cotunnite-type calcium hydride, magnesium-on-calcium substitution
functional: r2SCAN with HSE06 band edges
(0/2+) thermodynamic transition level above the valence band edge: 1.05 eV
(0/2+) thermodynamic transition level below the conduction band edge: 3.01 eV

Ba2TiO4 [P21/c], F on O's site, site 4e at 0.28 0.01 0.57
functional: hybrid DFT (HSE06)
remark: further charges may be stable
(0/+) thermodynamic transition level above the valence band edge: 4.50 eV
(0/+) thermodynamic transition level below the conduction band edge: 1.27 eV
(−/0) thermodynamic transition level above the valence band edge: 5.24 eV
(−/0) thermodynamic transition level below the conduction band edge: 0.52 eV

monoclinic AcBi<sub>3</sub>S<sub>6</sub> [#11], sulfur vacancy, site multiplicity 2, Wyckoff letter e, coordinates 0.1 0.25 0.93
functional: hybrid DFT (HSE06)
remark: further charges may be stable
(0/2+) thermodynamic transition level above the valence band edge: 1.18 eV
(0/2+) thermodynamic transition level below the conduction band edge: 0.86 eV

monoclinic YIn<sub>3</sub>S<sub>6</sub> [#11], nitrogen-on-sulfur substitution, site multiplicity 2, Wyckoff letter e, coordinates 0.96 0.25 0.1
functional: r2SCAN with HSE06 band edges
(2+/3+) thermodynamic transition level above the valence band edge: 0.15 eV
(2+/3+) thermodynamic transition level below the conduction band edge: 1.83 eV
(+/2+) thermodynamic transition level above the valence band edge: 0.60 eV
(+/2+) thermodynamic transition level below the conduction band edge: 1.37 eV
(−/+) thermodynamic transition level above the valence band edge: 1.01 eV
(−/+) thermodynamic transition level below the conduction band edge: 0.97 eV